DFT results

| Formula | Symmetry | System | Functional | Remark | Result |
|---|---|---|---|---|---|
| Mg3Zn3S5Se | P3m1 | P_S (site 4 of 5), 20% P | WC | doubtful | net spin moment of the cell 0.324 μB; largest spin moment on one atom 0.112 μB |
| Ge3Si3N8 | R3 | neutral N_i, 28-atom cell | r²SCAN | - | net spin moment of the cell 1 μB; largest spin moment on one atom 0.321 μB |
| Hf2ZrS2Se4 | P3m1 | As_Se (site 3 of 4), 1 in 16 | LAK | doubtful: the moment doesn't fit the electron count, so bands are partly filled on this k-mesh | net spin moment of the cell 0.739 μB; largest spin moment on one atom 0.141 μB |
| Ga6P5As | Pmm2 | neutral V_P (site 1 of 3), 24-atom cell | PBEsol+D3 | doubtful | net spin moment of the cell 0.387 μB; largest spin moment on one atom 0.085 μB |
| cubic GaSb | - | neutral V_Ga, 32-atom cell | r²SCAN | doubtful: the moment doesn't fit the electron count, so bands are partly filled on this k-mesh | net spin moment of the cell 0.678 μB; largest spin moment on one atom 0.024 μB |
| Ge11Si | P1 | neutral Ge vacancy (site 2 of 11), 24-atom cell | DFT-LDA | - | net spin moment of the cell 0.001 μB; largest spin moment on one atom 0.000 μB |
| Al2O3 | R3m | neutral V_Al (5-fold site), 35-atom cell | r²SCAN | - | net spin moment of the cell 3 μB; largest spin moment on one atom 0.513 μB |
| InAl3P4 | I-42m | neutral Al vacancy (site 2 of 2), 32-atom cell | RPBE | doubtful: the moment doesn't fit the electron count, so bands are partly filled on this k-mesh | net spin moment of the cell 1.542 μB; largest spin moment on one atom 0.242 μB |
| SnGe3 | P63mc | neutral Ge vacancy (next to 3 Ge and 1 Sn), 32-atom cell | GGA-PBE | - | net spin moment of the cell 0.001 μB; largest spin moment on one atom 0.000 μB |
| Cs2BiSbO4 | C2 | N_O (next to 1 Sb), 12.5% N | GGA-PBEsol | - | net spin moment of the cell 1 μB; largest spin moment on one atom 0.274 μB |
| Cd2SSe | P3m1 | As_S (site 2 of 2), 12.5% As | GGA-PBEsol | doubtful: the moment doesn't fit the electron count, so bands are partly filled on this k-mesh | net spin moment of the cell 0.557 μB; largest spin moment on one atom 0.124 μB |
| zinc-blende AlAs | F-43m | neutral Al vacancy, 32-atom cell | MS2 | - | net spin moment of the cell 2.997 μB; largest spin moment on one atom 0.223 μB |
| MgMnO3 | R-3 | neutral Mg-on-Mn antisite, 40-atom cell | r²SCAN | - | net spin moment of the cell 1.002 μB; largest spin moment on one atom 2.789 μB |
| ScGe2SbTe5 | P3m1 | Cl_Te (next to 6 Ge), 5% Cl | r2SCAN+rVV10 | doubtful | net spin moment of the cell 0.327 μB; largest spin moment on one atom 0.013 μB |
| tetragonal perovskite PbTiO3 | - | Bi_Pb, 1 in 6 | GGA-PBE | doubtful | net spin moment of the cell 0.000 μB; largest spin moment on one atom 0.000 μB |
| Ba2SrTi3O9 | P4mm | neutral V_O (site 4 of 6), 30-atom cell | GGA-PBEsol | doubtful: the moment doesn't fit the electron count, so bands are partly filled on this k-mesh | net spin moment of the cell 0.959 μB; largest spin moment on one atom 0.056 μB |
| GaInSb2 | P3m1 | neutral Sb_In, 36-atom cell | HSE03 | - | net spin moment of the cell 2 μB; largest spin moment on one atom 0.082 μB |
| In2Al2AsPSb2 | Pmm2 | Sn substituting for Al (next to 2 P and 2 Sb), 25% Sn | GGA-PBE | doubtful | net spin moment of the cell 0.468 μB; largest spin moment on one atom 0.075 μB |
| ZnIn2Se4 | I-4 | Sn substituting for In (site 2 of 2), under -1% of biaxial strain in the (001) plane, 1 in 10 | HSE | doubtful | net spin moment of the cell 1 μB |
| GeSi5N8 | Pm | neutral N_i, 28-atom cell | GGA-PBEsol | - | net spin moment of the cell 1 μB; largest spin moment on one atom 0.295 μB |
| Na3SbO3 | I-43m | P_O, 1 in 12 | GGA-PBEsol | - | net spin moment of the cell 1 μB; largest spin moment on one atom 0.233 μB |
| Hf2Sn6PS15 | Cm | far pair | r2SCAN+D3(BJ) | - | net spin moment of the cell 2 μB; largest spin moment on one atom 0.465 μB |
| BaPbTi2O6 | I4mm | N_O (next to 1 Ti), 1 in 18 | AM05 | doubtful | net spin moment of the cell 0.984 μB; largest spin moment on one atom 0.529 μB |
| Hf2ZrTiO8 | I-4 | Cu_Ti, 1 in 4 | GGA-PBE | - | net spin moment of the cell 3.002 μB; largest spin moment on one atom 0.986 μB |